{"formula": "C₁₂H₈FeN₁₀", "sg": "No. 12", "xc": "r2SCAN+rVV10", "elastic constant (C46) [GPa]": -0.4}